Task: estimate the SevenNet-0 (machine-learned potential) result for hexagonal ZnGa$_{2}$SnO$_{6}$ in P-6m2, no. 187 (remark: doubtful: it includes the strain energy of another functional's geometry).
Answer: ΔH$_{f}$ -1.4 eV/atom

Task: estimate the MACE-MPA-0 (machine-learned potential) result for cubic PtTe$_{2}$ in Pa-3, no. 205 (remark: doubtful: it includes the strain energy of another functional's geometry).
Answer: ΔH$_{f}$ -0.3 eV/atom
As measured, PtTe2 (P-3m1) has a formation enthalpy of -14 kcal/mol (298 K).

Task: estimate the HSE06 result for monoclinic MoWCoNi$_{2}$Si$_{4}$ in C2, no. 5 (ordered C2 structure with 0% unlike-atom pairs) (remark: doubtful: it includes the strain energy of another functional's geometry).
Answer: ΔH$_{f}$ 0.0 eV/atom

Q: What does r2SCAN give for tetragonal ZnLa$_{2}$C$_{2}$ in I4/mmm, no. 139?
A: The ΔH$_{f}$ is -0.2 eV/atom.

Q: What does r2SCAN give for CsMnNiCl6 in P312 (remark: doubtful: it includes the strain energy of another functional's geometry)?
A: The ΔH$_{f}$ is -1.4 eV/atom.

Q: What does RPA@r2SCAN give for hexagonal BaRh$_{3}$Cd$_{2}$ in P6/mmm, no. 191?
A: The ΔH$_{f}$ is -0.1 eV/atom.

Task: estimate the HSE06 result for tetragonal Ta$_{2}$Ir$_{5}$RuAl$_{4}$ in I4/mmm, no. 139.
Answer: ΔH$_{f}$ -1.0 eV/atom

Q: What does r2SCAN give for tetragonal NaMnSb$_{2}$ in P4/nmm, no. 129?
A: The ΔH$_{f}$ is -0.3 eV/atom.